Relaxed structures from a DFT study of these cases:
- a 2-atom Nb cluster on monolayer MoTe2
- a single Nb adatom on monolayer MoTe2
- a 3-atom Nb cluster on monolayer MoTe2
- a 4-atom Nb cluster on monolayer MoTe2
- a 5-atom Nb cluster on monolayer MoTe2
- a 6-atom Nb cluster on monolayer MoTe2

They can include metastable forms and reference structures, such as a clean host or a free molecule. Learned potentials proposed many of the starting structures, and made any amorphous part.

A slab (Mo16Nb3Te32, net moment 0.9 μB), relaxed in rev-vdW-DF2:
51
Lattice="14.1524 0 0 7.0762 12.2564 0 0 0 22.0907" pbc="T T F"
Te 1.754 1.003 1.924
Te 5.307 1.021 1.916
Te 8.861 1.003 1.923
Te 3.546 4.108 1.923
Te 7.068 4.108 1.924
Te 10.591 10.21 1.924
Te 14.176 10.209 1.923
Te 12.383 1.071 2.046
Te 10.624 4.091 2.031
Te 14.143 4.091 2.033
Te 8.889 7.125 2.046
Te 12.383 7.139 2.032
Te 15.879 7.125 2.044
Te 5.307 7.153 1.997
Te 7.073 10.212 1.997
Te 17.694 10.212 1.997
Mo 1.855 3.015 3.736
Mo 8.763 3.015 3.735
Mo 5.306 3.07 3.728
Mo 12.384 9.29 3.736
Mo 10.609 12.254 3.729
Mo 14.158 12.253 3.728
Mo 0.026 0.006 3.799
Mo 10.589 0.006 3.799
Mo 3.545 6.103 3.799
Mo 7.069 6.103 3.799
Mo 5.308 9.192 3.813
Mo 8.863 9.211 3.799
Mo 15.903 9.21 3.799
Mo 12.381 3.128 3.862
Mo 10.67 6.095 3.863
Mo 14.098 6.098 3.861
Te 5.307 1.022 5.528
Te 1.818 1.001 5.585
Te 8.796 1.001 5.584
Te 12.383 1.006 5.624
Te 3.58 4.053 5.585
Te 7.034 4.053 5.583
Te 5.307 7.139 5.614
Te 8.832 7.157 5.625
Te 15.934 7.157 5.623
Te 7.085 10.219 5.615
Te 17.681 10.219 5.614
Te 10.622 10.267 5.584
Te 14.146 10.267 5.584
Te 10.437 3.983 5.676
Te 14.328 3.985 5.673
Te 12.384 7.354 5.676
Nb 12.383 3.684 7.561
Nb 11.152 5.816 7.562
Nb 13.611 5.815 7.565

A slab (Mo16Nb3Te32, net moment 1 μB), relaxed in PBEsol:
51
Lattice="13.9651 0 0 6.9826 12.0942 0 0 0 21.7983" pbc="T T F"
Te 1.741 1.018 1.921
Te 5.237 1.014 1.94
Te 8.733 1.018 1.919
Te 12.22 1.002 1.937
Te 3.488 4.046 1.937
Te 6.985 4.045 1.936
Te 10.48 4.014 1.935
Te 13.958 4.016 1.941
Te 8.722 7.052 1.926
Te 15.714 7.051 1.935
Te 10.449 10.096 1.886
Te 13.99 10.096 1.886
Te 5.237 7.041 1.955
Te 12.222 7.051 2.011
Te 6.989 10.066 1.958
Te 17.451 10.066 1.957
Mo 0.01 0.009 3.74
Mo 10.464 0.008 3.739
Mo 1.755 3.018 3.736
Mo 5.236 3.042 3.736
Mo 8.719 3.018 3.734
Mo 10.389 6.002 3.745
Mo 8.769 9.059 3.748
Mo 15.671 9.064 3.748
Mo 12.22 9.211 3.704
Mo 10.45 12.081 3.723
Mo 13.989 12.081 3.723
Mo 12.218 3.01 3.759
Mo 14.046 6.001 3.755
Mo 6.995 6.053 3.757
Mo 17.447 6.051 3.76
Mo 5.237 9.052 3.753
Te 12.214 7.158 5.407
Te 1.757 1.004 5.545
Te 5.237 1.004 5.51
Te 8.717 1.006 5.544
Te 12.218 0.973 5.55
Te 6.995 10.078 5.536
Te 17.446 10.08 5.537
Te 3.495 4.023 5.553
Te 6.979 4.023 5.551
Te 10.473 3.97 5.581
Te 13.964 3.96 5.587
Te 5.24 7.048 5.564
Te 8.726 7.069 5.598
Te 15.72 7.074 5.595
Te 10.473 10.107 5.566
Te 13.965 10.108 5.566
Nb 10.864 6.079 7.488
Nb 13.604 6.083 7.462
Nb 12.236 6.072 9.318

A slab (Mo16Nb3Te32, net moment 1 μB), relaxed in rev-vdW-DF2:
51
Lattice="14.1524 0 0 7.0762 12.2564 0 0 0 22.0907" pbc="T T F"
Te 10.591 10.23 1.934
Te 14.176 10.231 1.933
Te 1.763 1.029 1.967
Te 5.307 1.028 1.985
Te 8.851 1.028 1.966
Te 12.384 1.012 1.98
Te 3.537 4.1 1.98
Te 7.076 4.099 1.979
Te 10.619 4.067 1.981
Te 14.147 4.069 1.986
Te 5.307 7.139 1.999
Te 8.836 7.149 1.971
Te 12.385 7.144 2.049
Te 15.928 7.148 1.978
Te 7.082 10.203 2.003
Te 17.685 10.203 2.002
Mo 0.005 0.008 3.793
Mo 10.609 0.008 3.792
Mo 12.382 3.043 3.808
Mo 1.783 3.059 3.784
Mo 5.306 3.082 3.787
Mo 8.831 3.058 3.782
Mo 7.086 6.133 3.807
Mo 10.528 6.087 3.792
Mo 14.236 6.086 3.801
Mo 17.684 6.132 3.809
Mo 5.307 9.176 3.805
Mo 8.884 9.184 3.799
Mo 15.883 9.188 3.799
Mo 12.384 9.328 3.754
Mo 10.593 12.244 3.774
Mo 14.175 12.244 3.774
Te 12.379 7.249 5.474
Te 1.78 1.018 5.601
Te 5.307 1.019 5.569
Te 8.835 1.02 5.6
Te 12.383 0.988 5.612
Te 10.613 4.025 5.63
Te 14.152 4.017 5.636
Te 3.543 4.078 5.61
Te 7.072 4.078 5.608
Te 5.309 7.143 5.62
Te 8.841 7.161 5.649
Te 15.932 7.165 5.648
Te 7.088 10.213 5.595
Te 10.615 10.243 5.62
Te 14.152 10.243 5.621
Te 17.68 10.214 5.595
Nb 11.032 6.137 7.583
Nb 13.764 6.144 7.558
Nb 12.4 6.12 9.438

A slab (Mo16Nb4Te32, net moment 2 μB), relaxed in r2SCAN+rVV10:
52
Lattice="14.1584 0 0 7.0792 12.2615 0 0 0 22.1" pbc="T T F"
Te 10.66 10.23 1.94
Te 5.306 1.035 2.022
Te 8.826 1.031 1.999
Te 12.351 1.036 1.968
Te 1.797 1.053 1.953
Te 3.545 4.108 2.023
Te 7.066 4.096 2.03
Te 10.621 4.069 2.003
Te 14.158 4.086 2.005
Te 8.849 7.084 1.959
Te 12.395 7.144 2.002
Te 15.933 7.141 2.007
Te 7.072 10.185 1.995
Te 14.169 10.216 2.002
Te 17.69 10.206 2.005
Te 5.305 7.173 2.06
Mo 14.17 0.053 3.709
Mo 8.948 9.126 3.703
Mo 5.298 3.076 3.825
Mo 8.845 3.067 3.807
Mo 12.393 3.064 3.801
Mo 15.925 3.075 3.799
Mo 7.101 6.137 3.829
Mo 10.616 6.114 3.787
Mo 14.163 6.126 3.802
Mo 17.677 6.136 3.828
Mo 12.385 9.203 3.78
Mo 15.922 9.172 3.795
Mo 19.423 9.227 3.837
Mo 10.595 12.241 3.785
Mo 14.156 12.258 3.806
Mo 17.67 12.256 3.783
Te 7.242 10.274 5.443
Te 1.73 1.014 5.572
Te 5.285 1.006 5.592
Te 8.837 1.032 5.595
Te 12.406 0.978 5.569
Te 3.525 4.087 5.618
Te 7.083 4.084 5.615
Te 10.625 4.084 5.599
Te 14.152 4.084 5.607
Te 5.316 7.168 5.647
Te 8.878 7.161 5.59
Te 12.384 7.152 5.579
Te 15.909 7.153 5.619
Te 10.608 10.205 5.587
Te 14.145 10.205 5.586
Te 17.626 10.278 5.649
Nb 19.736 9.722 7.543
Nb 8.022 10.515 8.071
Nb 19.875 12.021 8.134
Nb 0.945 0.498 8.296

A slab (Mo16Nb4Te32, net moment 2 μB), relaxed in r2SCAN+rVV10:
52
Lattice="14.1584 0 0 7.0792 12.2615 0 0 0 22.1" pbc="T T F"
Te 10.567 4.122 1.915
Te 14.199 4.132 1.926
Te 7.09 10.173 1.95
Te 5.302 1.002 2.029
Te 8.876 0.994 2.049
Te 3.556 4.079 2.002
Te 7.085 4.054 2.024
Te 5.317 7.128 1.969
Te 8.83 7.152 1.958
Te 12.372 7.179 1.98
Te 15.945 7.159 1.956
Te 10.594 10.231 2.014
Te 17.723 10.228 2.044
Te 14.133 10.254 1.975
Te 1.726 1.016 2.088
Te 12.434 1.034 2.113
Mo 12.367 3.303 3.725
Mo 14.168 6.145 3.747
Mo 15.864 9.186 3.747
Mo 5.304 3.042 3.815
Mo 8.899 3.066 3.805
Mo 15.911 3.155 3.804
Mo 3.553 6.135 3.78
Mo 7.085 6.128 3.778
Mo 10.577 6.129 3.757
Mo 5.381 9.143 3.79
Mo 8.822 9.15 3.78
Mo 12.391 9.219 3.783
Mo 14.159 12.25 3.833
Mo 10.624 12.252 3.834
Mo 7.109 12.054 3.867
Mo 17.676 12.248 3.878
Te 12.46 1.226 5.388
Te 12.377 7.156 5.535
Te 17.69 10.063 5.55
Te 5.301 1.014 5.627
Te 1.767 1.061 5.603
Te 3.547 4.109 5.599
Te 7.091 4.088 5.576
Te 10.611 4.153 5.608
Te 14.159 4.17 5.589
Te 5.317 7.106 5.591
Te 8.852 7.125 5.588
Te 15.911 7.157 5.555
Te 10.604 10.185 5.588
Te 14.152 10.197 5.608
Te 8.832 1.044 5.654
Te 7.075 10.061 5.741
Nb 18.107 12.222 7.497
Nb 13.648 0.226 7.567
Nb 17.707 10.012 8.278
Nb 20.05 10.493 8.374

A slab (Mo16Nb4Te32, net moment 2 μB), relaxed in r2SCAN+rVV10:
52
Lattice="14.1584 0 0 7.0792 12.2615 0 0 0 22.1" pbc="T T F"
Te 8.787 1.071 1.92
Te 5.321 7.083 1.938
Te 1.791 1.032 1.998
Te 5.307 1.019 2.039
Te 12.417 1.046 1.993
Te 3.539 4.082 2.033
Te 7.075 4.087 2.014
Te 10.606 4.089 2.022
Te 14.153 4.083 2.014
Te 8.842 7.142 2.022
Te 15.931 7.109 1.956
Te 12.386 7.152 2.026
Te 7.099 10.228 2.012
Te 10.608 10.215 2.017
Te 14.122 10.24 1.955
Te 17.743 10.242 2.021
Mo 10.523 0.177 3.733
Mo 15.845 9.149 3.697
Mo 0.043 0.034 3.806
Mo 8.827 3.044 3.808
Mo 5.321 3.073 3.818
Mo 12.383 3.078 3.808
Mo 15.919 3.053 3.815
Mo 7.056 6.12 3.813
Mo 10.612 6.13 3.817
Mo 14.176 6.13 3.801
Mo 3.558 6.163 3.803
Mo 5.398 9.027 3.762
Mo 8.856 9.181 3.812
Mo 12.396 9.213 3.802
Mo 10.601 12.256 3.818
Mo 14.208 12.257 3.802
Te 17.697 10.244 5.323
Te 1.783 1.032 5.628
Te 5.322 1.011 5.587
Te 12.384 1.009 5.576
Te 3.535 4.094 5.59
Te 7.083 4.083 5.615
Te 10.607 4.084 5.601
Te 14.149 4.093 5.603
Te 8.842 7.143 5.608
Te 12.397 7.157 5.59
Te 15.942 7.184 5.591
Te 7.074 10.232 5.585
Te 10.62 10.206 5.606
Te 14.194 10.21 5.596
Te 8.838 1.034 5.659
Te 5.308 7.11 5.667
Nb 19.163 9.471 7.73
Nb 16.634 9.551 7.744
Nb 17.903 11.735 7.839
Nb 18.139 10.315 9.875

A slab (Mo16Nb4Te32, net moment 2 μB), relaxed in r2SCAN+rVV10:
52
Lattice="14.1584 0 0 7.0792 12.2615 0 0 0 22.1" pbc="T T F"
Te 5.266 7.161 1.935
Te 1.77 1.022 2.006
Te 5.306 1.005 2.007
Te 8.863 1.03 2.03
Te 12.384 1.043 2.024
Te 7.081 4.018 1.953
Te 3.533 4.078 2.005
Te 14.153 4.074 2.011
Te 8.859 7.121 1.995
Te 12.399 7.143 2.011
Te 15.917 7.147 2.001
Te 10.659 10.237 1.963
Te 14.181 10.227 1.998
Te 17.701 10.229 2.021
Te 7.052 10.253 1.954
Te 10.626 4.104 2.057
Mo 6.976 6.059 3.699
Mo 8.842 9.26 3.706
Mo 7.084 0 3.807
Mo 10.631 0.008 3.825
Mo 14.162 0.012 3.801
Mo 5.316 3.053 3.788
Mo 8.828 3.074 3.828
Mo 12.408 3.071 3.832
Mo 15.922 3.059 3.806
Mo 14.167 6.106 3.798
Mo 17.701 6.14 3.781
Mo 10.664 6.152 3.834
Mo 5.333 9.172 3.782
Mo 12.413 9.198 3.784
Mo 15.931 9.19 3.804
Mo 10.609 12.257 3.803
Te 8.687 7.214 5.424
Te 1.773 1.019 5.612
Te 5.302 1.019 5.594
Te 8.846 1.019 5.612
Te 12.402 1.019 5.62
Te 3.544 4.089 5.578
Te 7.053 4.099 5.592
Te 14.177 4.087 5.622
Te 5.322 7.139 5.587
Te 15.943 7.142 5.59
Te 12.459 7.215 5.648
Te 7.116 10.208 5.569
Te 10.603 10.176 5.577
Te 14.173 10.227 5.596
Te 17.721 10.198 5.591
Te 10.61 4.097 5.654
Nb 10.338 6.619 7.508
Nb 7.895 7.405 8.047
Nb 10.188 8.929 8.131
Nb 7.878 9.643 8.288

A slab (Mo16Nb4Te32, net moment 2 μB), relaxed in r2SCAN+rVV10:
52
Lattice="14.1584 0 0 7.0792 12.2615 0 0 0 22.1" pbc="T T F"
Te 10.625 4.048 1.948
Te 12.429 7.119 1.947
Te 1.729 1.028 1.959
Te 5.33 1.028 1.951
Te 8.844 1.018 2.047
Te 12.387 1.008 2.03
Te 3.543 4.095 2.017
Te 7.087 4.087 1.962
Te 14.154 4.082 1.993
Te 5.293 7.191 1.999
Te 15.937 7.172 2.012
Te 7.027 10.238 1.995
Te 14.206 10.23 1.953
Te 17.699 10.212 2.042
Te 8.87 7.178 2.065
Te 10.604 10.174 2.073
Mo 3.532 0.114 3.735
Mo 5.348 3.048 3.775
Mo 15.908 3.041 3.784
Mo 8.854 3.112 3.795
Mo 12.368 3.071 3.791
Mo 10.72 6.037 3.762
Mo 7.015 6.095 3.766
Mo 14.174 6.121 3.782
Mo 17.706 6.159 3.801
Mo 12.551 9.133 3.759
Mo 15.91 9.215 3.823
Mo 19.473 9.208 3.849
Mo 14.111 12.233 3.802
Mo 17.704 12.248 3.827
Mo 7.097 12.253 3.823
Mo 8.672 9.268 3.858
Te 10.7 10.263 5.384
Te 8.873 7.057 5.474
Te 1.786 1.033 5.603
Te 5.29 1.035 5.591
Te 8.823 1.038 5.57
Te 12.389 1.046 5.599
Te 3.545 4.078 5.552
Te 7.07 4.091 5.596
Te 10.628 4.075 5.622
Te 14.163 4.082 5.581
Te 5.314 7.138 5.617
Te 12.397 7.123 5.595
Te 15.93 7.143 5.599
Te 17.672 10.216 5.627
Te 14.145 10.226 5.662
Te 6.994 10.282 5.726
Nb 9.146 9.254 7.601
Nb 11.635 9.988 7.915
Nb 9.07 6.996 8.181
Nb 11.357 7.779 8.324

A slab (Mo16Nb4Te32, net moment 2 μB), relaxed in r2SCAN+rVV10:
52
Lattice="14.1584 0 0 7.0792 12.2615 0 0 0 22.1" pbc="T T F"
Te 1.777 1.049 1.941
Te 5.304 1.05 1.941
Te 8.782 7.19 1.888
Te 12.45 7.181 1.899
Te 7.047 10.2 1.935
Te 10.617 10.224 1.947
Te 14.188 10.197 1.935
Te 8.862 0.991 2.034
Te 12.375 0.994 2.037
Te 3.541 4.079 2.03
Te 5.295 7.147 2.013
Te 15.944 7.146 2.013
Te 17.697 10.239 2.037
Te 7.17 4.066 2.111
Te 14.075 4.063 2.103
Te 10.617 4.132 2.159
Mo 3.54 0.022 3.733
Mo 10.603 6.451 3.719
Mo 8.813 9.19 3.721
Mo 12.421 9.191 3.72
Mo 7.165 12.205 3.736
Mo 14.074 12.204 3.736
Mo 1.766 3.023 3.81
Mo 5.313 3.024 3.81
Mo 3.54 6.127 3.82
Mo 7.104 6.216 3.805
Mo 14.145 6.201 3.805
Mo 5.313 9.201 3.803
Mo 15.923 9.199 3.803
Mo 8.888 2.914 3.914
Mo 12.356 2.925 3.912
Mo 17.696 12.249 3.862
Te 10.619 4.407 5.476
Te 10.618 10.217 5.488
Te 8.666 0.821 5.643
Te 12.569 0.828 5.636
Te 1.812 0.986 5.576
Te 5.269 0.986 5.576
Te 3.541 4.064 5.595
Te 7.089 4.115 5.611
Te 14.156 4.112 5.615
Te 5.309 7.16 5.605
Te 12.408 7.246 5.595
Te 15.931 7.158 5.607
Te 8.826 7.253 5.607
Te 7.124 10.185 5.564
Te 14.11 10.182 5.564
Te 17.698 10.183 5.629
Nb 9.282 2.894 7.287
Nb 11.951 2.892 7.298
Nb 10.62 0.659 7.583
Nb 10.62 2.32 9.463

A slab (Mo16Nb4Te32, net moment 2 μB), relaxed in PBEsol:
52
Lattice="13.9651 0 0 6.9826 12.0942 0 0 0 21.7983" pbc="T T F"
Te 1.704 1.016 1.89
Te 5.263 1.013 1.888
Te 6.993 4.027 1.895
Te 10.478 4.001 1.892
Te 13.958 4.03 1.922
Te 12.257 7.031 1.876
Te 5.223 7.089 1.924
Te 15.713 7.071 1.944
Te 6.95 10.088 1.924
Te 13.997 10.087 1.892
Te 8.72 1.002 1.995
Te 12.223 0.993 1.977
Te 3.495 4.037 1.96
Te 8.745 7.075 2.001
Te 10.465 10.05 2.02
Te 17.458 10.062 1.992
Mo 3.483 0.134 3.688
Mo 5.285 3.003 3.722
Mo 12.207 3.045 3.739
Mo 15.679 2.998 3.728
Mo 8.728 3.076 3.747
Mo 6.912 6.006 3.712
Mo 10.575 5.977 3.71
Mo 13.973 6.037 3.725
Mo 17.467 6.082 3.744
Mo 12.365 9.002 3.715
Mo 5.271 9.07 3.791
Mo 8.576 9.13 3.802
Mo 15.665 9.077 3.767
Mo 7.017 12.069 3.768
Mo 13.908 12.055 3.758
Mo 17.462 12.081 3.777
Te 10.55 10.146 5.338
Te 8.744 6.958 5.426
Te 8.702 1.022 5.527
Te 12.229 1.031 5.547
Te 3.495 4.024 5.499
Te 13.971 4.033 5.543
Te 1.757 1.025 5.569
Te 5.219 1.024 5.562
Te 6.972 4.036 5.562
Te 10.483 4.034 5.583
Te 5.243 7.037 5.578
Te 12.227 7.032 5.568
Te 15.709 7.037 5.556
Te 13.937 10.08 5.637
Te 17.433 10.061 5.568
Te 6.91 10.135 5.683
Nb 9.034 9.15 7.539
Nb 11.505 9.876 7.842
Nb 8.957 6.888 8.104
Nb 11.226 7.69 8.266

A slab (Mo16Nb4Te32, net moment 2 μB), relaxed in rev-vdW-DF2:
52
Lattice="14.1524 0 0 7.0762 12.2564 0 0 0 22.0907" pbc="T T F"
Te 1.73 1.03 1.94
Te 5.329 1.027 1.934
Te 7.085 4.081 1.941
Te 10.621 4.055 1.939
Te 12.421 7.124 1.927
Te 14.185 10.22 1.942
Te 8.84 1.016 2.03
Te 12.386 1.007 2.016
Te 3.54 4.092 2
Te 14.147 4.083 1.972
Te 5.292 7.183 1.971
Te 8.864 7.171 2.045
Te 15.924 7.164 1.989
Te 7.04 10.227 1.971
Te 17.693 10.203 2.028
Te 10.604 10.184 2.058
Mo 3.53 0.124 3.74
Mo 5.348 3.046 3.771
Mo 15.895 3.041 3.781
Mo 8.847 3.11 3.794
Mo 12.37 3.078 3.791
Mo 7.007 6.088 3.761
Mo 10.716 6.056 3.764
Mo 14.162 6.118 3.779
Mo 17.699 6.159 3.795
Mo 12.524 9.125 3.768
Mo 5.332 9.195 3.839
Mo 15.889 9.201 3.815
Mo 7.103 12.237 3.819
Mo 14.104 12.224 3.803
Mo 17.696 12.244 3.824
Mo 8.69 9.257 3.85
Te 10.688 10.274 5.41
Te 8.86 7.059 5.484
Te 1.781 1.037 5.623
Te 5.292 1.038 5.611
Te 8.822 1.034 5.586
Te 12.389 1.042 5.608
Te 3.543 4.079 5.561
Te 7.066 4.087 5.612
Te 10.623 4.081 5.635
Te 14.158 4.085 5.6
Te 5.311 7.133 5.63
Te 12.39 7.129 5.625
Te 15.922 7.136 5.613
Te 17.668 10.202 5.628
Te 14.136 10.217 5.678
Te 7.003 10.27 5.735
Nb 9.148 9.269 7.641
Nb 11.614 10.012 7.964
Nb 9.067 6.993 8.2
Nb 11.352 7.803 8.377

A slab (Mo16Nb4Te32), relaxed in PBEsol:
52
Lattice="13.9651 0 0 6.9826 12.0942 0 0 0 21.7983" pbc="T T F"
Te 8.678 7.083 1.828
Te 12.273 7.079 1.82
Te 1.75 1.035 1.894
Te 5.234 1.035 1.891
Te 6.957 10.086 1.87
Te 10.475 10.104 1.878
Te 13.99 10.085 1.874
Te 17.458 10.072 1.918
Te 8.747 1.03 1.981
Te 12.198 1.034 1.987
Te 3.495 4.014 1.969
Te 13.887 3.982 2.039
Te 5.243 7.022 1.953
Te 15.704 7.021 1.957
Te 7.069 3.98 2.056
Te 10.462 4.046 2.098
Mo 10.481 6.313 3.643
Mo 3.494 0.026 3.696
Mo 13.9 6.073 3.75
Mo 5.243 9.074 3.719
Mo 8.709 9.072 3.657
Mo 12.239 9.063 3.657
Mo 15.708 9.075 3.72
Mo 7.045 12.066 3.693
Mo 13.901 12.069 3.695
Mo 1.746 2.985 3.765
Mo 5.234 2.976 3.768
Mo 3.494 6.028 3.764
Mo 7.042 6.087 3.751
Mo 17.452 12.046 3.759
Mo 8.765 2.924 3.913
Mo 12.187 2.955 3.896
Te 1.765 0.97 5.546
Te 10.469 4.379 5.489
Te 5.254 7.062 5.537
Te 12.213 7.146 5.548
Te 15.691 7.059 5.532
Te 8.737 7.151 5.542
Te 7.02 10.058 5.504
Te 10.475 10.081 5.451
Te 13.926 10.052 5.501
Te 8.655 0.799 5.6
Te 12.288 0.817 5.589
Te 5.216 0.967 5.553
Te 3.492 4.012 5.566
Te 6.951 4.058 5.63
Te 13.995 4.056 5.63
Te 17.459 10.023 5.554
Nb 9.11 2.913 7.28
Nb 11.824 2.92 7.295
Nb 10.473 0.854 7.859
Nb 10.486 2.635 9.495

A slab (Mo16Nb4Te32), relaxed in rev-vdW-DF2:
52
Lattice="14.1524 0 0 7.0762 12.2564 0 0 0 22.0907" pbc="T T F"
Te 1.773 1.048 1.942
Te 5.303 1.048 1.941
Te 8.795 7.179 1.875
Te 12.434 7.178 1.874
Te 7.052 10.219 1.918
Te 10.615 10.238 1.931
Te 14.176 10.218 1.919
Te 8.86 1.04 2.028
Te 12.367 1.042 2.028
Te 3.539 4.067 2.016
Te 5.312 7.117 2
Te 15.917 7.117 2.002
Te 17.691 10.2 1.958
Te 7.15 4.039 2.085
Te 14.082 4.04 2.078
Te 10.611 4.104 2.121
Mo 10.615 6.38 3.689
Mo 8.82 9.191 3.715
Mo 12.409 9.19 3.715
Mo 7.138 12.225 3.745
Mo 14.089 12.225 3.745
Mo 3.539 0.028 3.752
Mo 1.766 3.027 3.819
Mo 5.309 3.023 3.82
Mo 3.539 6.11 3.816
Mo 7.133 6.158 3.801
Mo 14.095 6.152 3.801
Mo 15.921 9.198 3.772
Mo 19.46 9.197 3.771
Mo 17.69 12.198 3.804
Mo 8.876 2.991 3.944
Mo 12.355 3.001 3.938
Te 10.614 4.411 5.548
Te 10.614 10.216 5.513
Te 8.787 0.838 5.637
Te 12.439 0.845 5.635
Te 1.786 0.984 5.606
Te 5.29 0.983 5.609
Te 3.538 4.065 5.624
Te 5.325 7.154 5.593
Te 8.854 7.239 5.597
Te 12.376 7.237 5.598
Te 15.904 7.154 5.591
Te 7.108 10.194 5.566
Te 14.12 10.192 5.565
Te 17.691 10.156 5.613
Te 7.049 4.108 5.691
Te 14.179 4.107 5.691
Nb 9.261 2.938 7.403
Nb 11.961 2.942 7.412
Nb 10.614 0.881 7.987
Nb 10.615 2.715 9.627

A slab (Mo16Nb5Te32, net moment 1 μB), relaxed in r2SCAN+rVV10:
53
Lattice="14.1584 0 0 7.0792 12.2615 0 0 0 22.1" pbc="T T F"
Te 1.736 1.021 1.935
Te 5.311 0.986 2.045
Te 8.842 0.998 2.018
Te 12.374 1.025 1.983
Te 3.519 4.105 1.969
Te 7.104 4.076 1.973
Te 10.656 4.117 1.959
Te 14.16 4.113 2.006
Te 5.304 7.137 1.992
Te 8.868 7.144 1.975
Te 12.413 7.187 2.032
Te 15.924 7.185 2.011
Te 7.072 10.191 1.987
Te 10.625 10.173 1.968
Te 17.709 10.198 2.003
Te 14.169 10.273 2.108
Mo 10.512 12.195 3.743
Mo 1.764 3.034 3.769
Mo 5.284 3.093 3.752
Mo 8.915 3.069 3.751
Mo 12.382 3.079 3.783
Mo 7.098 6.133 3.753
Mo 10.631 6.134 3.793
Mo 17.678 6.136 3.798
Mo 14.181 6.155 3.819
Mo 5.314 9.176 3.798
Mo 8.857 9.185 3.779
Mo 12.355 9.223 3.845
Mo 15.976 9.199 3.83
Mo 17.713 12.226 3.783
Mo 7.077 12.256 3.758
Mo 7.106 0.067 3.896
Te 1.723 1.003 5.576
Te 12.41 1.017 5.561
Te 5.081 1.057 5.567
Te 8.988 1.122 5.641
Te 7.083 4.002 5.566
Te 3.534 4.092 5.555
Te 10.637 4.109 5.584
Te 14.166 4.077 5.578
Te 5.328 7.097 5.586
Te 8.841 7.144 5.583
Te 12.386 7.152 5.608
Te 15.943 7.156 5.631
Te 7.084 10.214 5.569
Te 10.575 10.224 5.616
Te 17.735 10.219 5.621
Te 14.163 10.217 5.663
Nb 7.009 0.324 7.342
Nb 6.351 5.312 7.9
Nb 7.199 2.775 8.166
Nb 5.028 1.504 8.294
Nb 4.618 3.989 8.289

A slab (Mo16Nb5Te32, net moment 1 μB), relaxed in r2SCAN+rVV10:
53
Lattice="14.1584 0 0 7.0792 12.2615 0 0 0 22.1" pbc="T T F"
Te 1.764 1.032 1.975
Te 5.303 1.015 1.998
Te 8.857 1.024 1.989
Te 12.395 1.024 2.014
Te 3.531 4.078 1.984
Te 7.075 4.073 1.982
Te 10.628 4.091 1.986
Te 14.152 4.088 2.003
Te 5.285 7.146 1.951
Te 8.845 7.136 1.957
Te 15.916 7.136 1.987
Te 7.1 10.211 2.017
Te 10.655 10.237 2.019
Te 17.702 10.222 1.964
Te 12.389 7.192 2.077
Te 14.151 10.203 2.062
Mo 7.038 6.139 3.745
Mo 0.033 0.031 3.796
Mo 3.498 0.038 3.799
Mo 7.095 0.038 3.801
Mo 1.767 3.058 3.79
Mo 5.297 3.062 3.782
Mo 8.863 3.068 3.782
Mo 12.386 3.075 3.805
Mo 3.536 6.124 3.774
Mo 10.586 6.119 3.789
Mo 14.184 6.107 3.813
Mo 8.907 9.158 3.773
Mo 15.992 9.169 3.784
Mo 19.431 9.164 3.761
Mo 17.695 12.244 3.793
Mo 12.363 9.235 3.869
Te 8.816 7.134 5.548
Te 7.074 10.178 5.54
Te 5.301 1.03 5.592
Te 8.869 1.048 5.593
Te 12.391 1.016 5.583
Te 1.756 1.054 5.625
Te 3.54 4.09 5.578
Te 7.07 4.1 5.557
Te 10.604 4.087 5.594
Te 14.169 4.067 5.604
Te 5.3 7.139 5.576
Te 15.951 7.14 5.594
Te 17.733 10.207 5.597
Te 14.284 10.266 5.568
Te 12.382 7.064 5.685
Te 10.488 10.312 5.661
Nb 12.339 9.299 7.326
Nb 7.86 9.612 8.212
Nb 11.217 7.369 8.3
Nb 8.75 7.495 8.313
Nb 10.168 9.832 8.525

A slab (Mo16Nb5Te32, net moment 1 μB), relaxed in r2SCAN+rVV10:
53
Lattice="14.1584 0 0 7.0792 12.2615 0 0 0 22.1" pbc="T T F"
Te 3.519 4.008 1.906
Te 15.868 7.19 1.884
Te 1.758 0.987 1.971
Te 5.324 1.024 1.991
Te 8.858 1.039 1.999
Te 12.379 1.017 1.981
Te 10.608 4.097 1.974
Te 14.14 4.085 1.967
Te 8.873 7.181 1.988
Te 12.368 7.165 1.962
Te 10.635 10.229 1.971
Te 14.191 10.232 2.024
Te 7.054 4.168 2.121
Te 5.311 7.115 2.134
Te 7.074 10.181 2.056
Te 17.76 10.193 2.066
Mo 1.768 3.042 3.742
Mo 17.449 6.003 3.693
Mo 14.156 6.167 3.736
Mo 7.093 0.033 3.804
Mo 10.629 0.027 3.801
Mo 14.143 0.024 3.781
Mo 5.208 3.031 3.809
Mo 8.899 3.069 3.799
Mo 12.369 3.067 3.769
Mo 10.636 6.128 3.778
Mo 15.953 9.135 3.8
Mo 8.92 9.2 3.803
Mo 12.382 9.196 3.775
Mo 10.63 12.254 3.779
Mo 7.25 6.254 3.907
Mo 5.343 9.21 3.91
Te 5.083 6.965 5.446
Te 14.152 4.096 5.522
Te 1.769 1.037 5.56
Te 5.298 1.006 5.604
Te 8.86 1.043 5.603
Te 12.395 1.05 5.592
Te 7.069 4.045 5.591
Te 3.461 4.052 5.593
Te 10.643 4.098 5.595
Te 12.421 7.147 5.559
Te 15.874 7.114 5.603
Te 14.166 10.212 5.56
Te 7.209 10.279 5.643
Te 10.674 10.251 5.594
Te 17.64 10.262 5.649
Te 9.046 7.257 5.722
Nb 5.4 8.937 7.347
Nb 6.931 6.348 7.369
Nb 7.853 8.645 8.148
Nb 4.561 6.719 8.218
Nb 6.334 7.755 9.692
